formula & case & method & remark & difference in gas-referenced transition-state energy between the covered and clean surfaces (covered − clean) [eV] \\
\hline
N$_{2}$O* → NO* + N* on Ru(0001) with 0.6 p-cymene molecules per nm² preadsorbed & 1.59 nm² cell, cymene: p-cymene & rev-vdW-DF2 & this method missed its lab check on clean surfaces' barriers; the clean surface's value is doubtful; the clean surface's cell may differ in width & -0.06 \\
elementary step MoCl$_{5}$* → MoCl$_{4}$* + Cl* on Al-covered Mo(110) with 14.3 preadsorbed Al atoms per nm² & surface cell area 1.12 nm² & RPBE//rev-vdW-DF2 & the clean surface's value is doubtful; the top lies below the separated reactants or products & 1.57 \\